DFT results

HSE06 hybrid DFT predicts that YCo3B2 [P6/mmm] (at 10 GPa) has a DOS within ~0.2 eV of E$_F$ of 0.294 states/eV per atom.
HSE06 hybrid DFT predicts that MgAg2Cu [I4/mmm] (+2.4% biaxial strain in the (110) plane) has a DOS within ~0.2 eV of E$_F$ of 0.253 states/eV per atom, a Fermi velocity averaged over the Fermi surface of 14.50 10⁵ m/s and a direction-averaged in-plane stress σ$_{ip}$ (positive for tension) of 3.230 GPa.
revTPSS gives Al$_2$RhRu$_2$Nb [P4mm] a DOS within ~0.2 eV of E$_F$ of 0.491 states/eV per atom.
r2SCAN meta-GGA predicts that AuAgTe$_2$ [P3m1] has a DOS within ~0.2 eV of E$_F$ of 0.705 states/eV per atom, a Fermi velocity averaged over the Fermi surface of 5.461 10⁵ m/s, a Drude plasma energy ħω_p averaged over directions of 4.456 eV, an intraband plasma energy for polarisation parallel to the basal plane of 4.641 eV, a Drude plasma energy ħω_p along the c axis of 4.060 eV and a product of resistivity and electron mean free path, averaged over directions of 14.53 10⁻¹⁶ Ω m².
r²SCAN+SOC predicts that Li$_2$Ca$_3$Sr [P4mm] (cell parameters taken from SrCa$_3$Zn$_2$) has a DOS within ~0.2 eV of E$_F$ of 0.930 states/eV per atom.
DFT (PBEsol) predicts that Sc2GaP [Cmcm] (-0.5% biaxial strain in the (001) plane) has a DOS within ~0.2 eV of E$_F$ of 0.451 states/eV per atom, a strain energy E$_s$ of 0.453 meV/atom and a direction-averaged in-plane stress σ$_{ip}$ (positive for tension) of -0.847 GPa.
DFT (PBEsol) gives BaAs$_3$ [C2/m] (under biaxial strain of +1.6% in the (001) plane, other dimensions fixed) a DOS within ~0.2 eV of E$_F$ of 0.111 states/eV per atom, a strain energy E$_s$ of 4.009 meV/atom and a direction-averaged in-plane stress σ$_{ip}$ (positive for tension) of 1.485 GPa.
PBEsol+SOC gives RhMn$_3$ [Pm-3m] a DOS within ~0.2 eV of E$_F$ of 1.475 states/eV per atom.
r²SCAN-L gives CsCl-type AlRu (ε$_{biax}$ = -0.5% in the (110) plane) a DOS within ~0.2 eV of E$_F$ of 0.805 states/eV per atom, a Fermi velocity averaged over the Fermi surface of 5.468 10⁵ m/s, a strain energy E$_s$ of 0.892 meV/atom and a direction-averaged in-plane stress σ$_{ip}$ (positive for tension) of -2.061 GPa.
vdW-DF-cx gives CoTa$_2$ [I4/mcm] (under biaxial strain of +2% in the (110) plane, other dimensions fixed) (remark: doubtful: the average over energy may be far from the value at the Fermi level itself, and can even change the other way) a DOS within ~0.2 eV of E$_F$ of 0.926 states/eV per atom.
HISS gives Ti$_2$WVSi$_4$ [Pmm2] a DOS within ~0.2 eV of E$_F$ of 0.369 states/eV per atom.
DFT-LDA predicts that GaV$_4$Ge [P4/mmm] has a DOS within ~0.2 eV of E$_F$ of 0.794 states/eV per atom.
r2SCAN meta-GGA gives Cu$_3$Ca [R-3m] a DOS within ~0.2 eV of E$_F$ of 0.384 states/eV per atom, a Fermi velocity averaged over the Fermi surface of 7.437 10⁵ m/s, a Drude plasma energy ħω_p averaged over directions of 6.110 eV, an intraband plasma energy for polarisation parallel to the basal plane of 6.987 eV, a Drude plasma energy ħω_p along the c axis of 3.792 eV and a product of resistivity and electron mean free path, averaged over directions of 11.28 10⁻¹⁶ Ω m².
OFR2 gives Hf5GaN4 [I4/m] (at 6 GPa) a DOS within ~0.2 eV of E$_F$ of 0.294 states/eV per atom.
DFT-LDA predicts that TaMo$_2$TiSi$_4$ [Pmm2] (+3% uniaxial deformation along [010]) has a DOS within ~0.2 eV of E$_F$ of 0.455 states/eV per atom.
r2SCAN meta-GGA gives VO [R-3m] a DOS within ~0.2 eV of E$_F$ of 0.676 states/eV per atom and a Fermi velocity averaged over the Fermi surface of 4.711 10⁵ m/s.
DFT (PBEsol) predicts that Ag$_3$Pt$_2$La [P6/mmm] has a DOS within ~0.2 eV of E$_F$ of 0.257 states/eV per atom, a Voigt–Reuss–Hill shear modulus of 49.66 GPa, a Young's modulus (Voigt–Reuss–Hill average) of 132.3 GPa, an elastic stiffness constant C$_{11}$ of 196.9 GPa, an elastic stiffness constant C$_{12}$ of 107.5 GPa and an elastic stiffness constant C$_{13}$ of 85.21 GPa.
DFT (PBEsol) gives D019 WCo3 [P63/mmc] (+1.5% biaxial strain in the (10-10) plane) a DOS within ~0.2 eV of E$_F$ of 0.745 states/eV per atom, a degree of spin polarisation around E$_F$ of -4.16 %, a maximum site-projected spin moment of 0.350 Bohr magnetons, a strain energy E$_s$ of 8.818 meV/atom and a direction-averaged in-plane stress σ$_{ip}$ (positive for tension) of 8.437 GPa.
r2SCAN meta-GGA predicts that Cu3Au-type Ir$_3$V (-1.5% uniaxial deformation along [001]) has a DOS within ~0.2 eV of E$_F$ of 0.484 states/eV per atom, a Fermi velocity averaged over the Fermi surface of 5.218 10⁵ m/s, a strain energy E$_s$ of 4.210 meV/atom and an axial stress under uniaxial loading (tensile positive) of -6.598 GPa.
mBEEF gives CuHfGe [P6$_3$/mmc] a DOS within ~0.2 eV of E$_F$ of 0.313 states/eV per atom.
GFN1-xTB (tight binding) predicts that NbS$_2$ [R-3m] has a DOS within ~0.2 eV of E$_F$ of 1.086 states/eV per atom and a Fermi velocity averaged over the Fermi surface of 1.945 10⁵ m/s.
TM gives GaZnAu$_2$Sr [I-4m2] a DOS within ~0.2 eV of E$_F$ of 0.468 states/eV per atom.
r2SCAN meta-GGA predicts that ZrSiP2 [Pm] has a DOS within ~0.2 eV of E$_F$ of 0.033 states/eV per atom.
HSE06 hybrid DFT predicts that rutile WO2 [P42/mnm] (-0.5% biaxial strain in the (100) plane) has a DOS within ~0.2 eV of E$_F$ of 0.211 states/eV per atom.